First-principles data

compound, symmetry, functional, atomic volume [Å^3/atom]
Co2Ti2La, No. 139, r2SCAN, 18
BiSn6In12, No. 166, r2SCAN, 29
TmTbCF2, No. 156, r2SCAN, 14
NiLa3, No. 62, r2SCAN, 30
USc2Tl2Se6, No. 12, r2SCAN+rVV10, 29
Na2CeInS4, P2/m, r2SCAN, 23
CuAu-type BiLi, -, r2SCAN, 24
InYCl4, No. 15, r2SCAN+rVV10, 29